First-principles data

Task: estimate the r²SCAN+rVV10 result for WZ Al0.67Sc0.33N(0001) between (0001)-oriented ruthenium plates with no voltage across them (8 cation planes thick, ordered alloy with zigzag chains of the rarer cation, hcp Ru strained to fit the film, abrupt single-domain model, polarized from bottom to top, with one N moved from the film's outermost layer into the electrode at the top interface, one per 83 Å², neutral cell, planes counted from the interface that the polarization points away from) (remark: not checked against measurements).
Answer: defect-induced band shift relative to the Fermi level in cation plane 1 -0.02 eV, defect-induced band shift relative to the Fermi level in cation plane 2 -0.06 eV, defect-induced band shift relative to the Fermi level in cation plane 3 -0.11 eV, defect-induced band shift relative to the Fermi level in cation plane 4 -0.17 eV, defect-induced band shift relative to the Fermi level in cation plane 5 -0.25 eV and defect-induced band shift relative to the Fermi level in cation plane 6 -0.28 eV